DFT results

Crystal & Space group & Case & Method & ΔE$_f$ [eV atom⁻¹] \\
\hline
ordered GaP$_{0.5}$Sb$_{0.25}$As$_{0.25}$ & #8 & periodic 1/1 multilayer & DFT-LDA & -0.25 \\